Task: estimate the HSE06 on r2SCAN geometries result for an O atom (bonded to 2 Ga and 2 Zn; to 2 Ga and 1 Zn without the defect; 3.15 Å from the defect) at interstitial H (charge +1; as a hydroxyl; nearest metals Zn at 2.5 Å, Ga at 2.5 Å, Zn at 2.5 Å, Ga at 2.7 Å and Zn at 3.0 Å) in amorphous InGaZnO4 of low density (5.53 g/cm³) (remark: such values missed their lab check; a learned potential made the glass; the sign means little, as η is near 1).
Answer: C_Q (e²qQ/h) of ¹⁷O 4.25 MHz